Simulation summary

PBE predicts that MoFe (space group Cmme) has a DOS near EF (about ±0.2 eV) of 0.751 states/eV per atom, a spin polarization P close to the Fermi level of 2.44 % and a maximum local spin moment of 2.237 Bohr magnetons.
PBEsol predicts that Na2NiO2 (space group Immm) (ε = +3% along [100], all other strain components zero) has a total energy per atom referenced to zero strain of 8.100 meV/atom and a uniaxial stress (tension positive) of 6.979 GPa.
LDA gives WCo (space group P-6m2) (lattice parameters set to WRu values) a net magnetization of 0.26 μ_B/atom.
PBE+D3(BJ) predicts that Rb2SeCl3I3 (space group R3m) (pressure: 2 GPa) has a calculated VBM–CBM gap of 0.94 eV.
r²SCANh gives tetragonal PbTiO3 (space group P4mm) a calculated direct gap Eg,dir of 3.365 eV.
LDA gives tetragonal platinum(II) sulfide ((100)-plane biaxial strain: +3%) a softest optical mode frequency at q = 0 (negative if unstable) of 103.0 cm-1.
GFN1-xTB (tight binding) predicts that ZrTi3O8 (space group C222) (-0.8% uniaxial strain along [001]) has a total energy per atom referenced to zero strain of 0.341 meV/atom and a uniaxial stress (tension positive) of -1.271 GPa.
AM05 predicts that NiPtAgAl (space group F-43m) has a calculated VBM–CBM gap of 0.00 eV.
PBE predicts that TiTa8AlC6 (space group P-6m2) (-1% [11-20] uniaxial strain) has an average volume per atom of 13.0 A^3/atom.
PBE gives Hf3Si3N8 (space group P-6) a harmonic mean of the directional hole effective masses of 3.823 m_e.
As measured, SrZrO3 (orthorhombic-I perovskite, Pnma) has a density of 5.46 g/cm³ (298 K, theoretical density). PBEsol predicts that SrZrO3 (strontium zirconate) (space group R3m) has a mass per unit volume of 5.312 g/cm3, a mean NN distance of 2.162 angstrom, a lattice parameter a of 5.835 angstrom, a unit cell dimension c of 7.215 angstrom and a mean bond length between the Zr site and its 6 nearest neighbours of 2.074 angstrom.
PBE predicts that ZrCuPb (space group P63/mmc) (on the lattice of GdCuPb) has a mean NN distance of 2.881 angstrom and a mean bond length between the Zr site and its 12 nearest neighbours of 3.281 angstrom.